Simulation summary

Calculations on Ge4Se9 (space group Pca21, #29) with DD-RSH-CAM with r2SCAN's spin-orbit coupling yield a calculated band gap of 2.76 eV.
With G0W0 with spin-orbit coupling, we obtain for K8Pb3HgCl16 (space group C2/m, #12) a calculated band gap of 5.18 eV.
With HSEsol, we obtain for Tl24Hg7BeBr40 (space group I-4m2, #119) a calculated band gap of 2.75 eV.
With HSE06, we obtain for TbScS3 (space group Pnma, #62) (remark: 4f levels left out) a calculated band gap of 2.75 eV.
Calculations on thiospinel CoRh2S4 (space group Fd-3m, #227) with HSE06 yield a calculated band gap of 1.43 eV.
With HSE06, we obtain for Rb2MoO4 (space group Pnma) a calculated band gap of 6.17 eV.
With r2SCANh, we obtain for α-NaFeO2-type SrHfN2 a calculated band gap of 1.20 eV.
With DD-r2SCANH with spin-orbit coupling, we obtain for AgCuCdSiS4 (space group I-4, #82) a calculated band gap of 2.37 eV.
With HSE06, we obtain for CuInGeS4 (space group I-4, #82) a calculated band gap of 2.41 eV.
With r²SCAN, we obtain for PtGe15Te8Se8 (space group P1) a calculated band gap of 0.21 eV.
Calculations on ordered CdSe0.5S0.5 (space group P-4m2, #115) with PBEsol yield a calculated band gap of 0.69 eV.
Calculations on Ba2ZnSn3 (space group Fmmm, #69) with r²SCAN yield a calculated band gap of 0.00 eV.